| Formula | Symmetry | Theory | Remark | Formation energy per atom [eV atom⁻¹] |
|---|---|---|---|---|
| Pb3SnTe4 | No. 123 | PET-MAD-S 1.6 (machine-learned potential) | - | -0.46 |
| CsH5K4 | No. 12 | r2SCAN+D3(BJ) | doubtful: it includes the strain energy of another functional's geometry | -0.30 |